Calculated properties

W(NtBu)2(NMe2)2 adsorbed on α-quartz SiO2(0001) with 9.7 geminal silanols per nm², molecular adsorption, coverage 0.70 nm⁻² / r2SCAN+rVV10 (remark: at best metastable, as a reacted form is lower in r2SCAN+rVV10) / shortest H-bond distance r(H···N), surface O-H donor 1.72 angstrom / largest change in tungsten-nitrogen bond length on adsorption 0.055 angstrom / largest change in carbon-nitrogen bond length on adsorption 0.018 angstrom / largest change in carbon-hydrogen bond length on adsorption -0.012 angstrom
ethylenediamine adsorbed on hydroxylated α-Al2O3(0001), with 15.3 bridging OH per nm², coverage 0.73 per nm², intact / r2SCAN+rVV10 / shortest H-bond distance r(H···N), surface O-H donor 1.90 angstrom